Formula & Space group & System & Method & Result & observed \\
\hline
calcium cadmium oxide (Ca₃CdO₄) & P2/c, no. 13 & - & r2SCAN meta-GGA & ρ 4.55 g/cm³; formation energy ΔE_cp relative to the most competing phases 1 meV/atom; cohesive energy E_c 5.07 eV atom⁻¹ & - \\
La22YThOTe46 & P1 & - & r2SCAN meta-GGA & ρ 6.61 g/cm³; formation energy ΔE_cp relative to the most competing phases 48 meV/atom; cohesive energy E_c 4.51 eV atom⁻¹; N(E_F) 0.09 per eV per atom & - \\
Ca2Y2Bi3 & R-3m & - & r2SCAN+rVV10 & ρ 5.88 g/cm³; cohesive energy E_c 3.87 eV atom⁻¹ & - \\
lead manganese oxide (Pb₂MnO₄) & P4₂/mbc, no. 135 & - & r2SCAN meta-GGA & ρ 8.21 g/cm³; formation energy ΔE_cp relative to the most competing phases 36 meV/atom; cohesive energy E_c 4.47 eV atom⁻¹ & - \\
molybdenum nickel boride (Mo₃Ni₂₀B₆) & Imm2, no. 44 & - & r2SCAN meta-GGA & ρ 8.84 g/cm³; formation energy ΔE_cp relative to the most competing phases 37 meV/atom; cohesive energy E_c 5.27 eV atom⁻¹; N(E_F) 0.72 per eV per atom & - \\
CsKO & P213 & - & r2SCAN+rVV10 & ρ 3.99 g/cm³; formation energy ΔE_cp relative to the most competing phases 44 meV/atom; cohesive energy E_c 2.68 eV atom⁻¹ & - \\
strontium magnesium selenide (Sr₂MgSe₃) & Cmc2₁, no. 36 & - & r2SCAN+rVV10 & ρ 4.28 g/cm³; formation energy ΔE_cp relative to the most competing phases 96 meV/atom; cohesive energy E_c 4.28 eV atom⁻¹ & - \\
Hg₃SeS₂ & Cc, no. 9 & - & r2SCAN+rVV10 & ρ 7.73 g/cm³; formation energy ΔE_cp relative to the most competing phases 38 meV/atom; cohesive energy E_c 2.05 eV atom⁻¹; N(E_F) 0.01 per eV per atom & - \\
Ba16Ni15MnO32 & P2/m & - & r2SCAN+U & ρ 6.00 g/cm³; formation energy ΔE_cp relative to the most competing phases 42 meV/atom & - \\
LiGdHg₁₀Se₄S₈ & P1, no. 1 & - & r2SCAN+rVV10 & ρ 7.15 g/cm³; formation energy ΔE_cp relative to the most competing phases 99 meV/atom & - \\
niobium-tin (Nb₃Sn) & P4/mmm, no. 123 & - & r2SCAN meta-GGA & ρ 8.46 g/cm³; cohesive energy E_c 5.60 eV atom⁻¹; N(E_F) 0.811 per eV per atom & Nb3Sn (Cr3Si type, Pm-3n): density 8.92 g/cm³ (from X-ray cell, X-ray density) \\
zirconium cadmium boride (Zr₅Cd₂B₈) & P-3m1, no. 164 & - & r2SCAN meta-GGA & ρ 6.73 g/cm³; formation energy ΔE_cp relative to the most competing phases 11 meV/atom; cohesive energy E_c 6.21 eV atom⁻¹; N(E_F) 0.17 per eV per atom & - \\
Hf4PtC3 & P63/mmc & - & r2SCAN meta-GGA & ρ 13.91 g/cm³; formation energy ΔE_cp relative to the most competing phases 80 meV/atom; cohesive energy E_c 7.83 eV atom⁻¹; N(E_F) 0.32 per eV per atom & - \\
Sc₈HTe₁₂ & C2, no. 5 & no spin & r2SCAN+rVV10 & ρ 5.30 g/cm³; cohesive energy E_c 4.46 eV atom⁻¹; N(E_F) 0.065 per eV per atom & - \\
strontium zirconium nitride (SrZr₄N₆) & Cmcm, no. 63 & - & r2SCAN meta-GGA & ρ 6.03 g/cm³; formation energy ΔE_cp relative to the most competing phases -41 meV/atom; cohesive energy E_c 6.59 eV atom⁻¹ & - \\
SrCaTeSe & R3m & - & r2SCAN+rVV10 & ρ 4.44 g/cm³; cohesive energy E_c 4.47 eV atom⁻¹ & - \\
sodium aluminum selenide (NaAlSe₂) & I-42d, no. 122 & - & r2SCAN meta-GGA & ρ 3.30 g/cm³; formation energy ΔE_cp relative to the most competing phases -61 meV/atom; cohesive energy E_c 3.66 eV atom⁻¹ & - \\
BaIrIn₆ intermetallic & P4/mmm, no. 123 & - & r2SCAN meta-GGA & ρ 8.06 g/cm³; formation energy ΔE_cp relative to the most competing phases 29 meV/atom; cohesive energy E_c 3.35 eV atom⁻¹; N(E_F) 0.35 per eV per atom & - \\
Cu₃VTe₂Se₂ & Cmm2, no. 35 & - & r2SCAN+rVV10 & ρ 5.88 g/cm³; formation energy ΔE_cp relative to the most competing phases 2 meV/atom; cohesive energy E_c 3.86 eV atom⁻¹ & - \\
Au₃Ge₂P₄ & C2/c, no. 15 & - & r2SCAN meta-GGA & ρ 8.11 g/cm³; formation energy ΔE_cp relative to the most competing phases 24 meV/atom; cohesive energy E_c 3.65 eV atom⁻¹; N(E_F) 0.28 per eV per atom & - \\
palladium dioxide (PdO₂) & Pbcn, no. 60 & - & r2SCAN meta-GGA & ρ 7.33 g/cm³; cohesive energy E_c 3.69 eV atom⁻¹ & PdO2 (rutile, P42/mnm): density 7.44 g/cm³ (powder, pycnometric) \\
Hf7Nb42Ge23 & Pm & - & r2SCAN meta-GGA & ρ 8.99 g/cm³; formation energy ΔE_cp relative to the most competing phases 25 meV/atom; cohesive energy E_c 6.13 eV atom⁻¹; N(E_F) 0.37 per eV per atom & - \\
Ti₆C₂O & P4₂/mnm, no. 136 & - & r2SCAN meta-GGA & ρ 4.73 g/cm³; formation energy ΔE_cp relative to the most competing phases 4 meV/atom; cohesive energy E_c 6.31 eV atom⁻¹; N(E_F) 0.50 per eV per atom & - \\
strontium tin phosphide (SrSn₂P₂) & R-3m, no. 166 & - & r2SCAN+rVV10 & ρ 4.98 g/cm³; formation energy ΔE_cp relative to the most competing phases -26 meV/atom; cohesive energy E_c 3.80 eV atom⁻¹; N(E_F) 0.03 per eV per atom & - \\
Ti₅TaPd₈ intermetallic & P4/mmm, no. 123 & - & r2SCAN meta-GGA & ρ 9.70 g/cm³; formation energy ΔE_cp relative to the most competing phases 27 meV/atom; cohesive energy E_c 5.14 eV atom⁻¹; N(E_F) 0.83 per eV per atom & - \\
PaCo₂Zn intermetallic & Fm-3m, no. 225 & - & r2SCAN meta-GGA & ρ 11.09 g/cm³; formation energy ΔE_cp relative to the most competing phases 136 meV/atom; cohesive energy E_c 4.41 eV atom⁻¹; N(E_F) 0.39 per eV per atom & - \\
Sr₂LaAl₃Sn₂O₁₂ & I4₁/acd, no. 142 & - & r2SCAN+rVV10 & ρ 5.36 g/cm³; formation energy ΔE_cp relative to the most competing phases 20 meV/atom; cohesive energy E_c 6.05 eV atom⁻¹ & - \\
CdZnSnGeN4 & Pc & - & r2SCAN+rVV10 & ρ 6.69 g/cm³; cohesive energy E_c 3.87 eV atom⁻¹ & - \\
Zn₂GeSiAs₄ & I-4, no. 82 & - & r2SCAN meta-GGA & ρ 5.01 g/cm³; formation energy ΔE_cp relative to the most competing phases 0 meV/atom; cohesive energy E_c 3.13 eV atom⁻¹ & - \\
Re₁₆Al₁₆Si₁₅As & P4mm, no. 99 & - & r2SCAN meta-GGA & ρ 9.99 g/cm³; formation energy ΔE_cp relative to the most competing phases 42 meV/atom; cohesive energy E_c 5.71 eV atom⁻¹; N(E_F) 0.12 per eV per atom & - \\
CuSbTe & Pnma & - & r2SCAN meta-GGA & ρ 6.08 g/cm³; formation energy ΔE_cp relative to the most competing phases -9 meV/atom; cohesive energy E_c 2.98 eV atom⁻¹; N(E_F) 0.03 per eV per atom & - \\
Ni₂Zn₁₄Si₁₇P₃₁ & P2, no. 3 & - & r2SCANh & ρ 3.42 g/cm³; formation energy ΔE_cp relative to the most competing phases 40 meV/atom & - \\